## non-crystalline InGaZnO4 formed by cooling at 3 kelvin per picosecond, Zn atom (bonded to 4 O; 2.56 Å from the defect) at an O vacancy holding two H (charge +2; as one H on metal and a hydroxyl; the missing O was bonded to 2 In, 1 Ga and 1 Zn; nearest metals Ga at 1.9 Å, Zn at 2.1 Å, In at 2.3 Å, In at 2.5 Å and Zn at 3.3 Å)
LAK on r2SCAN geometries results
remark: such values missed their lab check; a learned potential made the glass
nuclear quadrupole coupling constant C_Q of ⁶⁷Zn: 9.6 MHz

## amorphous In-Ga-Zn oxide (In:Ga:Zn = 1:3:6), Zn atom (bonded to 5 O; 3.16 Å from the defect) at an O vacancy (charge +2; the missing O was bonded to 1 In, 1 Ga and 1 Zn; nearest metals Ga at 2.3 Å, Zn at 2.4 Å, In at 2.5 Å, Ga at 2.7 Å and Zn at 3.2 Å)
DFT (r2SCAN) results
remark: such values missed their lab check; a learned potential made the glass
nuclear quadrupole coupling constant C_Q of ⁶⁷Zn: 16.9 MHz
electric-field-gradient (EFG) asymmetry η: 0.53

## amorphous InZnO_x (In/Zn = 1/3), Zn atom (bonded to 4 O; 3.83 Å from the defect) at an O vacancy holding one H (charge -1; as H on metal; the missing O was bonded to 1 In and 3 Zn; nearest metals Zn at 1.5 Å, Zn at 1.8 Å, In at 2.0 Å, Zn at 2.5 Å and Zn at 3.1 Å)
LAK on r2SCAN geometries results
remark: such values missed their lab check; a learned potential made the glass; it may ionize in a larger cell; metals trap two of the electrons, and in HSE06 such forms are almost never as stable as charge +1
nuclear quadrupole coupling constant C_Q of ⁶⁷Zn: 15.2 MHz

## amorphous 2:1:1 indium-gallium-zinc oxide, Zn atom (bonded to 4 O; 3.27 Å from the defect) at an O vacancy holding one H (charge -1; as H on metal; the missing O was bonded to 1 In and 2 Ga; nearest metals Ga at 1.8 Å, In at 2.1 Å, Ga at 2.7 Å, In at 3.2 Å and Zn at 3.3 Å)
DFT (r2SCAN) results
remark: such values missed their lab check; a learned potential made the glass; it may ionize in a larger cell; metals trap two of the electrons, and in HSE06 such forms are almost never as stable as charge +1; includes a lasting rearrangement of the glass
nuclear quadrupole coupling constant C_Q of ⁶⁷Zn: 29.6 MHz
electric-field-gradient (EFG) asymmetry η: 0.88

## amorphous 1:1:2 indium-gallium-zinc oxide, Zn atom (bonded to 4 O; 2.75 Å from the defect) at interstitial H (charge -1; as a hydroxyl; nearest metals Zn at 2.3 Å, Zn at 2.4 Å, In at 2.5 Å, Zn at 2.8 Å and Zn at 3.1 Å)
DFT (r2SCAN) results
remark: such values missed their lab check; a learned potential made the glass; metals trap two of the electrons, and in HSE06 such forms are almost never as stable as charge +1
nuclear quadrupole coupling constant C_Q of ⁶⁷Zn: 16.4 MHz
electric-field-gradient (EFG) asymmetry η: 0.41

## amorphous GaZnO_x (Ga/Zn = 1/5), Zn atom (bonded to 4 O; 2.61 Å from the defect) at an O vacancy holding one H (charge -1; as H on metal; the missing O was bonded to 2 Ga and 1 Zn; nearest metals Ga at 1.7 Å, Zn at 1.8 Å, Ga at 2.5 Å, Zn at 3.1 Å and Zn at 3.3 Å)
LAK on r2SCAN geometries results
remark: such values missed their lab check; a learned potential made the glass; metals trap two of the electrons, and in HSE06 such forms are almost never as stable as charge +1
nuclear quadrupole coupling constant C_Q of ⁶⁷Zn: 25.2 MHz